Computed values

CaCuRuSi₂ (space group #119) was studied in DFT-r2SCAN, where its length of lattice vector a equals 4.017 Å, its length of lattice vector c equals 10.11 Å, its ρ equals 5.309 g cm⁻³, its mean NN distance equals 2.525 Å, its minimum distance from Ru to its nearest neighbors equals 2.380 Å and its longest Ru bond length in the first coordination shell equals 2.380 Å. Within DFT-PBEsol, HgMgTe₄Zn₂ (space group #38) (biaxial ε_∥ = +1%, (010) plane) is found to have a volume per atom of 31 Å3/atom. Within mTASK, Ba₂GaO₆V (space group #225) (remark: doubtful) is found to have an orientationally averaged effective hole mass (harmonic average) of 1.506 m0. Within DFT-r2SCAN, AlHfTa (space group #194) is found to have a bulk modulus of 152 GPa. Within PET-MAD-S 1.6 (machine-learned potential), Cu₂SiTe₄Zn (space group #1) is found to have a volume per atom of 27 Å3/atom. Within DFT-r2SCAN, Ca₂MgNZn (space group #123) is found to have a length of lattice vector a of 4.925 Å, a length of lattice vector c of 4.207 Å, a ρ of 2.992 g cm⁻³ and a mean NN distance of 2.474 Å. Within PET-OMAD-S (machine-learned potential), GeHfLiRh (space group #216) is found to have a bulk modulus of 144 GPa. Sr2Sc2O5 (space group P4/mmm) was studied in DFT-PBEsol, where its calculated minimum direct band gap equals 2.043 eV. Within r²SCAN+D3(BJ), C₁₁H₂₀N₂S₃ (space group #1) (remark: doubtful: it includes the strain energy of another functional's geometry) is found to have an enthalpy of formation of -0.1 eV atom⁻¹. Within WC, Pd₃Ru (space group #221) (remark: doubtful) is found to have a mean Fermi velocity ⟨v_F⟩ of 3.319 10⁵ m/s. Within r²SCAN+D3(BJ), C14H4S12 (space group P-1) is found to have an enthalpy of formation of 0.2 eV atom⁻¹. Within DFT-r2SCAN, Li₂S₂SiTe₂Zn (space group #5) is found to have a volume per atom of 23 Å3/atom.